formula, symmetry, case, functional, lowest zone-centre optical mode frequency calculated with r2SCAN (negative if imaginary) [cm⁻¹], highest optical phonon frequency at the Gamma point calculated with r2SCAN without LO/TO splitting [cm⁻¹], "lowest cell-doubling phonon frequency (r2SCAN, negative if imaginary) [cm⁻¹]", "r²SCAN minimum phonon frequency (negative if imaginary, otherwise set to 0) [cm⁻¹]", ω_max (r2SCAN) [cm⁻¹], phonon DOS centroid (r2SCAN) [cm⁻¹], experiment
pyrochlore Hf2La2O7, -, element: La, "r²SCAN, harmonic", 52, 756, 53, 0, 760, 308, "highest zone-centre phonon = 755 cm⁻¹ (pyrochlore, powder, highest Raman-active mode, F2g, Raman spectroscopy)"
Ag4BaTe3, Cmcm, element: Te, "r²SCAN+rVV10, harmonic", 13, 145, 7, 0, 145, 81, -
ZnNiLa2, P2_1/m, -, "r²SCAN, harmonic", 49, 167, 20, 0, 173, 101, -
Ag3Al, P63/mmc, -, "r²SCAN, harmonic", 45, 222, 41, 0, 222, 127, -